First-principles data

## FeMnSi₂ (P2₁, No. 4), double counting: fixed, bands: r2scan, kelvin: 600
r²SCAN+DMFT at 600 K with a fixed double counting, paramagnetic, with an assumed rate for phonons results
resistivity at 600 K by DMFT: 247 μΩ cm
Seebeck coefficient at 600 K by DMFT: 27 μV/K

## MnPdCu6 (Fm-3m), double counting: fixed, bands: r2scan, kelvin: 600
r²SCAN+DMFT at 600 K with a fixed double counting, paramagnetic, with an assumed rate for phonons results
resistivity at 600 K by DMFT: 57 μΩ cm

## Mg2Fe3Si3N8 (P-4), double counting: fixed, bands: r2scan, kelvin: 600
r²SCAN+DMFT at 600 K with a fixed double counting, paramagnetic, with an assumed rate for phonons results
resistivity at 600 K by DMFT: 6010 μΩ cm

## Mn4Al3Si5 (P4mm), double counting: fixed, bands: r2scan, kelvin: 600
r²SCAN+DMFT at 600 K with a fixed double counting, paramagnetic, with an assumed rate for phonons results
remark: with mostly assumed scattering
resistivity at 600 K by DMFT: 279 μΩ cm